r2SCAN+rVV10 predicts that Hf5S3Se7 (P3m1) has a me* of 0.53 m0.
LDA predicts that Ga₃InSSe₃ (P3m1) (-1% isotropic strain within the (0001) plane) has a me* of 0.13 m0.
PBE gives CdPb₂SeTe₂ (P3m1) a me* of 0.48 m0.
r²SCAN predicts that Sc2In3AlN6 (Pm) has a me* of 0.41 m0.
PBE predicts that Cd₂SeTe₂Zn (Imm2) has a me* of 0.06 m0.
PBE gives GeSc2S2Te2 (I-4m2) a me* of 0.46 m0.
PBE gives ordered Ge₁.₅Si₁.₅N₄ (Pm) (-1.2% isotropic strain within the (100) plane) a me* of 0.37 m0.
GFN1-xTB (tight binding) gives ordered W₀.₇₅Mo₀.₂₅S₂ (P-6m2) a me* of 0.89 m0.
LDA gives CaMgAsI (Pmm2) a me* of 0.20 m0.
PW91 predicts that a sheet of W2TeSe3 has a me* of 0.41 m0.
PBEsol gives Al6P3As2Sb (P3m1) (remark: doubtful: the gap is so narrow that the bands may be inverted) a me* of 0.37 m0.
PBEsol gives Ag₆Cl₈Hg (Fm-3m) a me* of 0.29 m0.
PBE predicts that AlN₃ScY (C2/m) (under uniaxial strain of +2.4% in the [001] direction) has a me* of 0.29 m0.
r2SCAN+rVV10 predicts that Cd₂MgO₆Sn₃ (P4mm) (P = 3 GPa) (remark: doubtful: the gap is so narrow that the bands may be inverted) has a me* of 1.22 m0.
LAK predicts that Ca₂InO₆Ta (I4/m) has a me* of 0.44 m0.
optB88-vdW predicts that HfO₆SnZn₂ (R3) has a me* of 0.30 m0.